Computed values

PBEsol run on (11-20) trigonal ordered Cd0.25Zn0.75Se0.75Te0.25 surface (space group P3m1), 6.2 Å film finished: ionization energy = 5.6 eV
sX-LDA run on (001) tetragonal K2NiF4 surface (space group I4/mmm), 19.4 Å film (remark: not the ground state) finished: ionization energy = 7.9 eV
r2SCAN run on (010) monoclinic V3Se4 surface (space group C2/m), 8.3 Å film (remark: not the ground state; doubtful) finished: ionization energy = 5.0 eV
HSE06 run on Cs2PdH4 (space group P42/mnm), (100) surface, 15.3 Å film finished: ionization energy = 4.9 eV
r2SCAN+D3(BJ)-ATM+SOC run on (001) orthorhombic Mg3WN3 surface (space group Cmcm), 4.4 Å film finished: ionization energy = 2.9 eV
TASK run on Zn2SnSiN4 (space group Pmn21), (010) surface, 11.2 Å film finished: ionization energy = 5.1 eV
AM05 run on CrCl3, two-dimensional (2D) nanosheet finished: ionization energy = 6.3 eV
HSE06+D3 run on rhombohedral ZnPS3 (space group R-3), two-dimensional (2D) nanosheet, 1 layer finished: ionization energy = 6.8 eV
PBEsol run on (11-20) rhombohedral MgPbF6 surface (space group R-3), 8.0 Å film finished: ionization energy = 9.3 eV
PBEsol run on (110) cubic KNa2Sb surface (space group Fm-3m), 5.4 Å film finished: ionization energy = 2.7 eV
r2SCAN run on (0001) trigonal Na3InCl6 surface, 6.2 Å film finished: ionization energy = 7.1 eV
SCAN+rVV10 run on (010) monoclinic Pb3SnS4 surface (space group P21/m), 4.1 Å film finished: ionization energy = 5.0 eV